Computed values

We ran r2SCAN on an O vacancy holding two H (charge 0) in amorphous 1:1:2 indium-gallium-zinc oxide (remark: not checked against measurements; a learned potential made the glass; with the core hole its sign may differ; some sites include a lasting rearrangement of the glass) and found that its initial-state O 1s binding-energy shift (averaged over the O within 4 Å of the defect, relative to the same atoms without it, mean over 8 sites) is 0.03 eV, its initial-state O 1s binding-energy shift (averaged over the O within 4 Å of the defect, relative to the same atoms without it, lowest of 8 sites) is -0.06 eV, its initial-state O 1s binding-energy shift (averaged over the O within 4 Å of the defect, relative to the same atoms without it, highest of 8 sites) is 0.10 eV and its scatter (1σ) of the initial-state O 1s binding-energy shift (among 8 sites, each averaged over the O within 4 Å of the defect, relative to the same atoms without it) is 0.05 eV. When the gas-phase oxidative addition of CH$_3$CH$_2$I to Pt(CH$_3$)$_2$(CO)$_2$ to form Pt(C$_2$H$_5$)(CH$_3$)$_2$I(CO)$_2$ is calculated with PBE0-D3(BJ)//ωB97X-D3(BJ) (remark: the same calculation in ωB97M-V missed its lab check on transition metals' reaction enthalpies), the reaction enthalpy at 298 K is -3.9 kJ/mol. We ran transition-state theory on PBEsol with r2SCAN+rVV10's prefactor on an isolated Ag atom on the clean (10$\bar{1}$0) surface of wurtzite-phase ZnO (remark: the same calculation in r2SCAN+rVV10 missed its lab check on barriers) and found that its rate per path of hopping in the second easiest direction (25 °C) is 3e+06 s⁻¹, its rate per path of hopping in the second easiest direction (100 °C) is 4.2e+07 s⁻¹, its rate per path of hopping in the second easiest direction (250 °C) is 8.5e+08 s⁻¹ and its rate per path of hopping in the second easiest direction (400 °C) is 4.5e+09 s⁻¹. When an In atom (bonded to 6 O at 2.03 to 2.52 Å) in amorphous In-Ga-Zn oxide (In:Ga:Zn = 5:1:6) (defect-free, quenched sample 7) is calculated with r2SCAN with semicore states (remark: such values missed their lab check, which had only other elements; a learned potential made the glass), the quadrupole coupling C_Q of ¹¹⁵In is 228 MHz.